DFT results

- Li2AgSn (space group Fm-3m), on the lattice of Rh2AgSn: DFT (r2SCAN) (remark: doubtful: two programs disagree under PBEsol) bulk resistivity at room temperature 13.8 μΩ-cm
- orthorhombic ScInZnSe₃ (scandium indium zinc selenide) (space group Cmcm): DFT (r2SCAN) (remark: doubtful) CBM effective mass 0.79 m_e